Simulation summary

- β-Si3N4(10-10) with 4.5 NH2 and 4.5 NH per nm², etch step (*N)Si(OH)3 + H2O(g) + H2O(g) → *NH + H2O(g) + Si(OH)4(g) (H2O breaking the last Si-N back bond, with a second H2O as the proton's relay; once the site has reacted with 2 H2O; the site also has a dative bond to *NH2), 1.32 nm² cell: HSE06-D3(BJ)//r²SCAN+rVV10 theoretical gap of the thin slab with its surface states (before the step) 4.69 eV, highest occupied level of the slab (before the step, relative to vacuum) -5.67 eV, lowest unoccupied level of the slab (before the step, relative to vacuum) -0.98 eV, theoretical gap of the thin slab with its surface states (after the step, with any gaseous product gone) 4.55 eV, highest occupied level of the slab (after the step, with any gaseous product gone, relative to vacuum) -5.39 eV, lowest unoccupied level of the slab (after the step, with any gaseous product gone, relative to vacuum) -0.84 eV